According to r²SCAN, Hf10MnSb5 (I422) has a sizes of spin moments (with spin-orbit coupling, Mn) of 3.36 μB. According to r²SCAN, Zr3Zn3C (Fd-3m) has a mean Bader basin volume (Zr) of 15.1 Å³, a mean Bader basin volume (Zn) of 17.7 Å³ and a mean Bader basin volume (C) of 14.8 Å³. According to r²SCAN, PdCs2F4 (P4/mmm) has a volume of 24.6 Å³/atom. At the r²SCAN level, Sc2NiGa3 (Cm) shows an elastic constant (C44) of 63.7 GPa, an elastic constant (C55) of 60.2 GPa, an elastic constant (C66) of 67.0 GPa, an elastic constant (C15) of 4.8 GPa, an elastic constant (C25) of 16.0 GPa and an elastic constant (C35) of 12.3 GPa. According to r²SCAN, Zn5RhNi2Mg2 (P4/mbm) has a mean Bader basin volume (Mg) of 5.9 Å³, a mean Bader basin volume (Ni) of 16.2 Å³, a mean Bader basin volume (Rh) of 20.4 Å³ and a mean Bader basin volume (Zn) of 15.3 Å³. According to r²SCAN, Ga2RhY6 (P-62m) has a unscreened plasma energy of free electrons of 1.62 eV, a least unscreened plasma energy over polarisations of 1.45 eV, a lowest plasmon of 13.01 eV, a plasmonic quality −ε1/ε2 at 633 nm of 0.04, a sunlight absorbed by an opaque piece of 45 % and a daylight through a 10 nm film of 35 %. According to HSE, ICl (P21/c) has a calculated band gap of 2.31 eV. At the r²SCAN level, VK2RbO4 (I-42m) shows a volume of 19.1 Å³/atom.